First-principles data

According to DFT-r2SCAN, H at the Σ5 (310)[001] symmetric tilt grain boundary in fcc Cu (interstitial solute, N/A = 4.95 nm⁻²) has a shortest H-Cu distance of 1.78 Å, a Bader charge of the H solute of -0.29 e and an expansion normal to the boundary, relative to the clean one of 0.16 Å.